{"compound": "Ti→Mn substitution at the coincident-site-lattice interface of C54 TiSi2(001) and body-centered cubic Ta(110)", "system": "1.18 nm²/solute atom, surface cells 6:15, twist θ = 10.7°, ε(Ta) = 1.6% and 0.2%, a < b < c", "method": "r2SCAN meta-GGA", "remark": "this method missed its lab check; an idealized interface, with no sites tried inside the Ta; the conductor would break within itself first", "Rice-Wang change in work of separation per solute atom, solute on the Ta fracture surface (negative if embrittling) [eV]": 0.97, "areal change in interface separation energy caused by the solute, solute left on the Ta surface [J m-2]": 0.13}
{"compound": "Ti at the coherent interface of Cu(111) with two sheets of h-BN", "system": "one solute atom per 0.66 nm², matched at 1:1 surface cells, rotated by 0°, BN strained by 0.7% and 0.7%", "method": "rev-vdW-DF2", "remark": "the same calculation in r2SCAN missed its lab check; an idealized interface, with no sites tried inside the BN", "Rice-Wang change in work of separation per solute atom, solute on the Cu fracture surface (negative if embrittling) [eV]": 0.02}
{"compound": "In at the Rh(111)/α-quartz SiO2(0001) coincidence interface with O-terminated SiO2", "system": "1 solute per 0.81 nm², 13:4 surface unit cell match, twist angle 13.9°, SiO2 strain -1.5% and -1.5%", "method": "RPBE", "remark": "the same calculation in r2SCAN missed its lab check; an idealized interface, with no sites tried inside the SiO2; the fracture surfaces are metastable; the bare oxygen-rich face may have a lower form", "Rice-Wang change in work of separation per solute atom, solute on the Rh fracture surface (negative if embrittling) [eV]": -0.93}
{"compound": "interstitial Cu at the Σ3 (111)[1-10] symmetric tilt grain boundary in rock-salt TiN", "system": "solute coverage of one atom per 0.70 nm²", "method": "RPBE", "remark": "not checked against measurements; the fracture surfaces are metastable", "Rice-Wang change in work of separation per solute atom, solute at its most stable site on either fracture surface (negative if embrittling) [eV]": -7.17}
{"compound": "Ru at the fcc Cu Σ17(410)[001] symmetric tilt grain boundary", "system": "solute coverage of one atom per 0.79 nm²", "method": "RPBE", "remark": "only its sign in r2SCAN was checked against measurements", "ΔW_sep per solute atom (Rice-Wang), as-cleaved solute site, negative for embrittlement [eV]": 0.77}
{"compound": "Rh at the Σ13 symmetric tilt grain boundary of bcc Mo with boundary plane (510) and tilt axis [001]", "system": "solute coverage of one atom per 0.76 nm²", "method": "r2SCAN meta-GGA", "remark": "only its sign was checked against measurements", "Rice-Wang change in work of separation per solute atom, solute at its most stable site on either fracture surface (negative if embrittling) [eV]": -0.80, "areal change in separation energy caused by the solute, for the most favorable site on either fracture surface [J m-2]": -0.17}
{"compound": "interstitial carbon atom at the commensurate interface between tetragonal MoSi2(110) and the N-terminated (0001) surface of WC-type TaN", "system": "1 solute per 0.71 nm², 4:9 surface unit cell match, twist angle 0.1°, TaN strain 2.8% and 2.5%", "method": "DFT (PBEsol)", "remark": "the same calculation in r2SCAN missed its lab check; an idealized interface, with no sites tried inside the TaN; the fracture surfaces are metastable", "solute-induced change in the work of separation per solute atom in the Rice-Wang model, solute on the TaN side after fracture (negative = embrittling) [eV]": 0.78}
{"compound": "Mn segregated to the coincidence interface between Ru(0001) and N-terminated TaN(0001) in the WC structure", "system": "1 solute per 1.01 nm², 16:13 surface unit cell match, twist angle 13.9°, TaN strain 2.2% and 2.2%", "method": "DFT (PBEsol)", "remark": "the same calculation in r2SCAN missed its lab check; an idealized interface, with no sites tried inside the TaN; the fracture surfaces are metastable", "solute-induced change in the work of separation per solute atom in the Rice-Wang model, solute on the TaN side after fracture (negative = embrittling) [eV]": -0.31}
{"compound": "interstitial N at the Σ3 (111)[1-10] symmetric tilt grain boundary in CsCl-type RuAl", "system": "one solute atom per 0.62 nm²", "method": "r2SCAN meta-GGA", "remark": "not checked against measurements; the fracture surfaces are metastable", "ΔW_sep per solute atom (Rice-Wang), as-cleaved solute site, negative for embrittlement [eV]": -1.51, "change in the Griffith work of interfacial separation due to the solute (solute left at the site where cleavage finds it) [J m-2]": -0.39, "EFS^seg (interstitial site in bulk RuAl, solute unmoved by the cleavage, negative = binding) [eV]": -1.27}
{"compound": "Cu solute at the CSL-matched Ir(111)‖Ti(0001) interface", "system": "solute coverage 1 atom per 1.02 nm², 16:13 coincidence cell, 13.9° rotation, Ti strained 2.7% and 2.7%", "method": "RPBE", "remark": "the same calculation in r2SCAN missed its lab check; an idealized interface, with no sites tried inside the Ti; the interface's composition is only metastable; a lower structure may exist; the conductor would break within itself first", "Rice-Wang change in work of separation per solute atom, solute on the Ti fracture surface (negative if embrittling) [eV]": -0.12}
{"compound": "Zr_Ir at the Σ5 (310)[001] STGB of CsCl-type IrAl", "system": "solute coverage of one atom per 0.85 nm²", "method": "r2SCAN meta-GGA", "remark": "not checked against measurements", "Rice-Wang change in work of separation per solute atom, solute at its most stable site on either fracture surface (negative if embrittling) [eV]": -0.97, "areal change in separation energy caused by the solute, for the most favorable site on either fracture surface [J m-2]": -0.18, "surface segregation energy from a substitutional site in bulk IrAl, solute at its most stable site on either fracture surface (negative if bound) [eV]": -3.80}
{"compound": "magnesium impurity at the (11-22)[1-100] symmetric tilt boundary in hexagonal close-packed ruthenium", "system": "solute coverage of one atom per 0.95 nm²", "method": "r2SCAN meta-GGA", "remark": "only its sign was checked against measurements; the host has moments that may be an artifact", "ΔW_sep per solute atom (Rice-Wang), as-cleaved solute site, negative for embrittlement [eV]": -1.48, "change in the Griffith work of interfacial separation due to the solute (solute left at the site where cleavage finds it) [J m-2]": -0.25}
{"compound": "aluminum at the coincidence-lattice interface of copper (111) with the (0001) face of β-phase Si3N4", "system": "1 solute per 0.50 nm², 9:1 surface unit cell match, twist angle 0°, Si3N4 strain -0.3% and -0.3%", "method": "DFT (PBEsol)", "remark": "the same calculation in r2SCAN missed its lab check; an idealized interface, with no sites tried inside the Si3N4; the fracture surfaces are metastable; the conductor would break within itself first; holds only for this coverage, as the guest rebuilds the face; includes a transfer of charge that parted faces wouldn't have", "solute-induced change in the work of separation per solute atom in the Rice-Wang model, solute on the Si3N4 side after fracture (negative = embrittling) [eV]": -1.18}
{"compound": "Mn-segregated Ir(111)/wz-AlN(000-1) coincidence interface, N-terminated", "system": "1 solute per 0.77 nm², 4:3 surface unit cell match, twist angle 30°, AlN strain 1% and 1%", "method": "RPBE", "remark": "the same calculation in r2SCAN missed its lab check; an idealized interface, with no sites tried inside the AlN; the fracture surfaces are metastable", "Rice-Wang change in work of separation per solute atom, solute on the Ir fracture surface (negative if embrittling) [eV]": -0.02}
{"compound": "interstitial B at the coincidence interface of IrAl(110) with Ta-terminated WC-type TaN(0001)", "system": "one solute atom per 1.14 nm², matched at 9:16 surface cells, rotated by 5.9°, TaN strained by -0.4% and -4.2%", "method": "r2SCAN meta-GGA", "remark": "this method missed its lab check; an idealized interface, with no sites tried inside the TaN; the host has moments that may be an artifact; the conductor would break within itself first", "solute-induced change in the work of separation per solute atom in the Rice-Wang model, solute on the TaN side after fracture (negative = embrittling) [eV]": 0.01, "segregation-induced change in W_sep per unit area (solute staying on the TaN fracture surface) [J m-2]": 0.00}
{"compound": "Mn on the W site at the tetragonal WSi2(110)/Si-terminated 3C-SiC(111) coincidence interface", "system": "1 solute per 0.71 nm², 4:9 surface unit cell match, twist angle 0.2°, SiC strain -1.7% and -2.5%", "method": "DFT (PBEsol)", "remark": "the same calculation in r2SCAN missed its lab check; an idealized interface, with no sites tried inside the SiC", "solute-induced change in the work of separation per solute atom in the Rice-Wang model, solute on the WSi2 side after fracture (negative = embrittling) [eV]": 0.13}
{"compound": "Mn substituted on the Co sublattice at the Si-terminated CoSi2(111) ‖ N-terminated WC-type TaN(0001) coincidence interface", "system": "1 solute per 0.86 nm², 7:12 surface unit cell match, twist angle 10.9°, TaN strain -2.2% and -2.2%", "method": "RPBE", "remark": "the same calculation in r2SCAN missed its lab check; an idealized interface, with no sites tried inside the TaN; a lower structure may exist; the clean interface may be only metastable; the conductor would break within itself first; the fracture surfaces are metastable", "solute-induced change in the work of separation per solute atom in the Rice-Wang model, solute on the CoSi2 side after fracture (negative = embrittling) [eV]": 0.94}
{"compound": "RhAl (CsCl prototype), Σ3 (111)[1-10] symmetric tilt grain boundary, W on Rh site", "system": "solute coverage of one atom per 0.61 nm²", "method": "r2SCAN meta-GGA", "remark": "not checked against measurements; the fracture surfaces are metastable", "ΔW_sep per solute atom (Rice-Wang), as-cleaved solute site, negative for embrittlement [eV]": 0.99, "change in the Griffith work of interfacial separation due to the solute (solute left at the site where cleavage finds it) [J m-2]": 0.26, "ΔE_seg,surf vs substitutional site in bulk RhAl, as-cleaved solute position, negative if bound [eV]": 0.13}
{"compound": "Al at the Mo(110)/TaN(0001) coincidence interface with N-terminated WC-type TaN", "system": "1 solute per 1.05 nm², 15:14 surface unit cell match, twist angle 0.4°, TaN strain 1.4% and -0.7%", "method": "RPBE", "remark": "the same calculation in r2SCAN missed its lab check; an idealized interface, with no sites tried inside the TaN; the fracture surfaces are metastable", "Rice-Wang change in work of separation per solute atom, solute on the Mo fracture surface (negative if embrittling) [eV]": -0.85}
{"compound": "Ru on the Cu site at the (112)[1-10] symmetric tilt grain boundary in θ-CuAl2", "system": "solute coverage of one atom per 0.83 nm²", "method": "r2SCAN meta-GGA", "remark": "not checked against measurements; the fracture surfaces are metastable", "Rice-Wang change in work of separation per solute atom, solute at its most stable site on either fracture surface (negative if embrittling) [eV]": 0.63, "areal change in separation energy caused by the solute, for the most favorable site on either fracture surface [J m-2]": 0.12, "surface segregation energy from a substitutional site in bulk CuAl2, solute at its most stable site on either fracture surface (negative if bound) [eV]": -0.27}
{"compound": "Al-site Mn at the coincidence interface of RuAl(110) on O-terminated α-quartz SiO2(0001)", "system": "1 solute per 1.26 nm², 10:6 surface unit cell match, twist angle 0°, SiO2 strain 1.1% and -1%", "method": "RPBE", "remark": "the same calculation in r2SCAN missed its lab check; an idealized interface, with no sites tried inside the SiO2; the partner has distorted; the host has moments that may be an artifact; the interface was relaxed in a higher electronic state; the conductor would break within itself first; the fracture surfaces are metastable; the bare oxygen-rich face may have a lower form", "solute-induced change in the work of separation per solute atom in the Rice-Wang model, solute on the RuAl side after fracture (negative = embrittling) [eV]": -0.37}
{"compound": "Ta_Al at the NiAl(110)//Ru(0001) CSL interface", "system": "solute coverage 1 atom per 0.93 nm², 8:15 coincidence cell, 30° rotation, Ru strained -0.2% and -2.2%", "method": "r2SCAN meta-GGA", "remark": "this method missed its lab check; an idealized interface, with no sites tried inside the Ru; the conductor would break within itself first", "Rice-Wang change in work of separation per solute atom, solute on the Ru fracture surface (negative if embrittling) [eV]": 2.32, "areal change in interface separation energy caused by the solute, solute left on the Ru surface [J m-2]": 0.40}
{"compound": "Co at the coincidence interface of Ir(111) with TiN(001)", "system": "one solute atom per 1.02 nm², matched at 16:11 surface cells, rotated by 4.3°, TiN strained by 3.6% and 0.3%", "method": "r2SCAN meta-GGA", "remark": "this method missed its lab check; an idealized interface, with no sites tried inside the TiN", "solute-induced change in the work of separation per solute atom in the Rice-Wang model, solute on the TiN side after fracture (negative = embrittling) [eV]": 2.56, "segregation-induced change in W_sep per unit area (solute staying on the TiN fracture surface) [J m-2]": 0.40}
{"compound": "interstitial N at the coincidence interface of Pnma NiSi(010) with Ta-terminated WC-type TaN(0001)", "system": "one solute atom per 1.42 nm², matched at 5:19 surface cells, rotated by 7.4°, TaN strained by 3.5% and -3%", "method": "r2SCAN meta-GGA", "remark": "this method missed its lab check; an idealized interface, with no sites tried inside the TaN; the host has moments that may be an artifact; the conductor would break within itself first", "solute-induced change in the work of separation per solute atom in the Rice-Wang model, solute on the NiSi side after fracture (negative = embrittling) [eV]": 0.19, "segregation-induced change in W_sep per unit area (solute staying on the NiSi fracture surface) [J m-2]": 0.02}